Computed values

We ran DFT-HSE06 on Ca6SiGeO2 in Imm2 and found that its avg. distance from Ge to its 12 NNs is 3.334 angstrom.